crystal; case; method; remark; anisotropic component (A∥ − A_iso)/2 of the ⁹¹Zr hyperfine tensor [MHz]
monoclinic ZrO2; complex formed by a fluorine substitutional on oxygen and a calcium substitutional on zirconium, charge 0, spin 1/2, on the O site with 3 Zr at a mean 2.09 Å, about C1 symmetry, nucleus: Zr with 7 O at 1.99 to 2.35 Å, 2.14 Å from the atom with the most spin; r2SCAN on HSE06 geometries; "this charge is never the stable one; the isotropic part lacks core polarization; in a test radical the isotropic part was over 25% off the all-electron value"; -2.16